{"formula": "Ba8RuTa15O48", "sg": "P312", "xc": "PBE0", "remark": "the magnetic order is undecided", "largest atomic moment [μB]": 1.69, "magnetisation [T]": 0.03}
{"formula": "Y₃Mn₄Fe₄ScO₁₆", "sg": "P1", "xc": "r²SCAN", "largest atomic moment [μB]": 3.84, "magnetisation [T]": 0.00, "lead of parallel spins over the best other order [meV per magnetic atom]": -212}
{"formula": "CaMnFeO₄", "sg": "Pnma", "xc": "r2SCAN+U", "largest atomic moment [μB]": 3.94, "magnetisation [T]": 0.16, "lead of parallel spins over the best other order [meV per magnetic atom]": -66}
{"formula": "Sc₂ZrN", "sg": "P6₃/mmc", "xc": "r²SCAN", "largest atomic moment [μB]": 0.15, "magnetisation [T]": 0.00, "size of the spin polarisation at Fermi level [%]": 0.00, "lead of parallel spins over the best other order [meV per magnetic atom]": -14}